the reactant complex of the gas-phase oxidative addition Rh(acac) + N2H4 → Rh(acac)(NH2)2, triplet; acac: acetylacetonate / r2SCAN-D4//ωB97X-D3(BJ) (remark: not checked against measurements; a ground state's spin is unsure) / H(298 K) − ΣH(free reactants, 298 K) -137.1 kJ/mol
the reactant complex of the gas-phase ligand exchange NiCp2 + AlH3 → NiHCp + AlH2Cp, triplet / ωB97M-V//ωB97X-D3(BJ) (remark: not checked against measurements) / H(298 K) − ΣH(free reactants, 298 K) -18.1 kJ/mol
reactant complex (RC) for TaCl5 + HN(CH3)2 → Ta(N(CH3)2)Cl4 + HCl (protolysis, gas phase), singlet spin state / ωB97M-V//ωB97X-D3(BJ) (remark: not checked against measurements) / H(298 K) − ΣH(free reactants, 298 K) -131.7 kJ/mol
encounter complex in the gas-phase protolytic reaction of MoOF4 with CH3OH yielding MoO(CH3O)F3 and HF, singlet spin state / PW6B95-D3(BJ)//ωB97X-D3(BJ) (remark: not checked against measurements) / H(298 K) − ΣH(free reactants, 298 K) -72.0 kJ/mol
reactant complex of the gas-phase ligand exchange Ru(C2H5)Cp(CO)2 + AlI3 → RuCpI(CO)2 + Al(C2H5)I2, singlet spin state / PW6B95-D3(BJ)//ωB97X-D3(BJ) (remark: not checked against measurements) / H(298 K) − ΣH(free reactants, 298 K) -59.6 kJ/mol
intermediate in the gas-phase ligand metathesis TaCl5 + AlH3 → TaHCl4 + AlH2Cl, singlet, both breaking and forming bonds present / r2SCAN-D4//ωB97X-D3(BJ) (remark: not checked against measurements) / H(298 K) − ΣH(free reactants, 298 K) -128.0 kJ/mol
product complex for MoF6 + Si(NH2)3 → MoF5 + SiF(NH2)3 in the gas phase, doublet; second reactant: a molecular model of a K centre, which is a threefold Si with an unpaired electron; surface modeled: silicon nitride / r2SCAN-D4//ωB97X-D3(BJ) (remark: not checked against measurements) / H(298 K) − ΣH(free reactants, 298 K) -383.9 kJ/mol
reactant complex of the gas-phase reaction Al(CH3CH(CH3)O)(CH3)2 + Si(OCH3)(OSiH3)3 → Al(OSi(OSiH3)3)(CH3CH(CH3)O)(CH3) + C2H6, singlet; second reactant: a molecular model of a methoxy group; surface modeled: silica / PW6B95-D3(BJ)//ωB97X-D3(BJ) (remark: not checked against measurements) / H(298 K) − ΣH(free reactants, 298 K) -108.0 kJ/mol
product-side complex on the gas-phase ligand-exchange pathway from RuF5 + Zn(C2H5)2 to Ru(C2H5)F4 + Zn(C2H5)F, quartet PES / PW6B95-D3(BJ)//ωB97X-D3(BJ) (ωB97X-V for some structures) (remark: not checked against measurements; spin-contaminated) / H(298 K) − ΣH(free reactants, 298 K) -315.7 kJ/mol
intermediate in the gas-phase ligand metathesis NbBr5 + Al(CH3)2Cl → NbBr4Cl + Al(CH3)2Br, singlet, both breaking and forming bonds present / ωB97M-V//ωB97X-D3(BJ) (remark: not checked against measurements) / H(298 K) − ΣH(free reactants, 298 K) -89.0 kJ/mol
precursor complex in the gas-phase ligand metathesis of SiF4 with AlCl3 giving SiClF3 and AlCl2F, singlet spin state / PBE0-D3(BJ)//ωB97X-D3(BJ) (remark: not checked against measurements) / H(298 K) − ΣH(free reactants, 298 K) -26.6 kJ/mol
product complex of the gas-phase protolysis RhCp(CO)2 + CH3OH → Rh(CH3O)(CO)2 + CpH, singlet spin state / r2SCAN-D4//ωB97X-D3(BJ) (remark: not checked against measurements) / H(298 K) − ΣH(free reactants, 298 K) 58.2 kJ/mol
encounter complex in the gas-phase protolytic reaction of MoOF4 with HCOOH yielding MoO(HCOO)F3 and HF, singlet spin state / PBE0-D3(BJ)//ωB97X-D3(BJ) (remark: not checked against measurements) / H(298 K) − ΣH(free reactants, 298 K) -71.1 kJ/mol
intermediate in the gas-phase ligand metathesis MoI4 + AlH3 → MoHI3 + AlH2I, triplet, with both the old and the new bonds, off the path / r2SCAN-D4//ωB97X-D3(BJ) (remark: not checked against measurements) / H(298 K) − ΣH(free reactants, 298 K) -101.7 kJ/mol
pre-reactive complex of the abstraction TiI4 + SiH3 → TiI3 + SiH3I in the gas phase, doublet state / PBE0-D3(BJ)//ωB97X-D3(BJ) (remark: not checked against measurements) / H(298 K) − ΣH(free reactants, 298 K) -8.8 kJ/mol
product complex for Si(OCH3)3(CH2CH2CH3) + HOSiH2OSiH2OH → Si(OCH3)2(CH2CH2CH3)(OSiH2OSiH2OH) + CH3OH in the gas phase, singlet; second reactant: a molecular model of a pair of neighbouring silanols; surface modeled: silica / r2SCAN-D4//ωB97X-D3(BJ) (remark: not checked against measurements) / H(298 K) − ΣH(free reactants, 298 K) -81.1 kJ/mol